{"formula": "Al2 C2 La5 Ti1", "sg": "I4/mmm, #139", "xc": "HSE06", "remark": "doubtful: the cell and its end members may not have kept one structure", "energy of mixing from Ti3AlC and La3AlC in the Pm-3m structure [meV/atom]": 88.48}